First-principles data

crystal & symmetry & system & theory & result & lab value \\
\hline
TiCl2F & Immm & - & r2SCAN+U+rVV10 & mass density 2.82 g/cc; decomposition energy (negative if stable) -40 meV/atom & - \\
TiHfBa2O6 & Fm-3m, #225 & - & HSE06 hybrid DFT & magnetic moment 0.00 μ_B/atom & - \\
BiSb3Te6 & R3m, #160 & - & r2SCAN+rVV10 & magnetic moment 0.00 μ_B/atom & - \\
α-samarium sesquisulfide & - & - & r2SCAN meta-GGA & formation energy from the elements -2.40 eV atom⁻¹ & Sm2S3 (phase not stated): formation enthalpy -1058 kJ/mol (298.15 K) \\
Ga2La2Se(10-17) surface & R-3m, #166 & - & r2SCAN+D4 & specific surface energy 1.11 J m⁻² & - \\
ν-dysprosium orthoborate & - & - & r2SCAN meta-GGA & mass density 6.66 g/cc; decomposition energy (negative if stable) 23 meV/atom & density 7.113 g/cm³ (χ-DyBO3 (triclinic), polymorph made under high pressure) \\
CdNa8(411) surface & I4/mmm, #139 & - & r2SCAN+rVV10 & specific surface energy 0.31 J m⁻² & - \\
WTi3N4 & Pm-3m, #221 & - & r2SCAN meta-GGA & magnetic moment 0.00 μ_B/atom & - \\
chalcopyrite zinc silicon diarsenide & - & temperature: 300 & HSE06 hybrid DFT & BTE-calculated κ_latt in the direction of easiest heat flow at 300 K (DFT-HSE06) 21.24 W m-1 K-1; mean phonon thermal conductivity κ_ph at 300 K for isotopically pure material (Boltzmann transport, HSE06) 21.85 W m-1 K-1; 4-phonon scattering normalised by total scattering for heat-transporting modes at 300 K (phonon Boltzmann equation, HSE06 hybrid DFT) 9.1 %; phonon mean free path at 50% cumulative lattice thermal conductivity at 300 K (BTE, HSE06) 271.6 nm; 300 K lattice thermal conductivity (LTC) along a from the Peierls–Boltzmann equation using HSE06 21.24 W m-1 K-1; κ_lat along the b axis at 300 K from the phonon Boltzmann equation in HSE06 21.24 W m-1 K-1 & thermal conductivity 14 W/(m K) (298 K) \\
CdInSbTe & R3m & - & derived from AMSET without the carriers' screening of phonons (r2SCAN's bands fitted to HSE06's, with spin-orbit coupling), and from the phonons' Boltzmann equation (r2SCAN+rVV10) & p-type zT_max at 600 K with κ_lat extrapolated from 300 K 0.319 & - \\
Zr4N5 & C2/m & - & phonons alone in PBEsol, at 300 K & electron MFP at 300 K 4.8 nm & - \\
V2Sc4O9 & P-3c1, #165 & - & derived from Berry phases for the Born charges (r2SCAN+U) & maximum principal-axis Born charge Z* for V 3.70 e & - \\
PdMoHf2 & Fm-3m, #225 & - & r2SCAN meta-GGA & magnetic moment 0.00 μ_B/atom & - \\
BeMgGe2As4 & I-4, #82 & - & G0W0 with spin-orbit coupling & calculated band gap 1.44 eV & - \\
CaV2O6 (calcium metavanadate) & C2/m, #12 & - & HSE06 hybrid DFT & 300 K lattice thermal conductivity (LTC) along a from the Peierls–Boltzmann equation using HSE06 2.01 W m-1 K-1; κ_lat along the b axis at 300 K from the phonon Boltzmann equation in HSE06 5.83 W m-1 K-1; HSE06 κ_ph(300 K) along the crystallographic c axis from the Peierls–Boltzmann equation 3.08 W m-1 K-1; phonon mean free path at 50% cumulative lattice thermal conductivity at 300 K (BTE, HSE06) 4.5 nm; mean phonon thermal conductivity κ_ph at 300 K for isotopically pure material (Boltzmann transport, HSE06) 3.60 W m-1 K-1; 4-phonon scattering normalised by total scattering for heat-transporting modes at 300 K (phonon Boltzmann equation, HSE06 hybrid DFT) 28.4 % & - \\
pseudocubic Si3P4 & P-43m & - & r2SCANh & calculated direct gap E_g^dir 1.17 eV; mass density 2.64 g/cc; decomposition energy (negative if stable) 33 meV/atom & - \\